compound	space group	case	functional	ionization energy [eV]
Ga5P4Sb	Cm	(010) surface, 5.9 Å film	HSE12	5.78
(11-20)-oriented Ge2HfTiO6 surface	R3m, #160	film thickness 8.4 Å	DFT (r2SCAN)	4.44
(11-20)-oriented In2Al3P4Sb surface	R3m, #160	film thickness 6.1 Å	hybrid DFT (HSE06)	5.49
(11-20)-oriented Ca4N2BrI surface	R-3m, #166	film thickness 7.4 Å	DFT (r2SCAN)	3.35